DFT results

| compound | space group | case | measured | method | formation energy from the elements [eV per atom] |
|---|---|---|---|---|---|
| hexagonal barium carbonate | P6_3mc | - | BaCO3 (witherite, Pnma): formation enthalpy -1213 kJ/mol, or -2.5144 eV/atom (298 K) | r²SCAN | -2.43 |
| InNbS2 | P63/mmc | - | - | r²SCAN | -1.04 |
| LiAuSe | Cmme | - | - | r²SCAN+rVV10 | -0.68 |
| trigonal K2Cd3BH4 | P3 | - | - | r²SCAN+rVV10 | -0.26 |
| rhombohedral Li2ScIO6 | R3 | - | - | r²SCAN | -1.87 |
| tetragonal Li2PbF4 | I422 | - | - | r²SCAN | -2.79 |
| cubic LiSiSb | F-43m | - | - | r²SCAN | 0.12 |
| anticotunnite lithium sulphide | - | - | Li2S (C1, Fm-3m): formation enthalpy -447.27 kJ/mol (298.15 K) | r²SCAN | -1.45 |
| hexagonal molybdenum(IV) sulfide | P6_3/mmc | - | formation enthalpy -271.8 kJ/mol (molybdenite, 298.15 K) | LDA | -1.02 |
| Cs2PdAt6 | I4/mmm | - | - | r²SCAN+rVV10 | -0.79 |
| tetragonal RuZn3 | I4/mmm | - | - | r²SCAN | -0.17 |
| tetragonal Sr2Pd2Pt2P3 | I-4m2 | - | - | r²SCAN | -1.04 |
| LiTiRhSn | F-43m | - | - | r²SCAN | -0.72 |
| triclinic Y2Ti3MoO12 | P-1 | - | - | r²SCAN | -3.27 |
| hexagonal LuMgAl | P-62m | - | - | r²SCAN | -0.29 |
| tetragonal Nd2TiO2N2 | P4/nmm | spin-restricted | - | r²SCAN | -2.51 |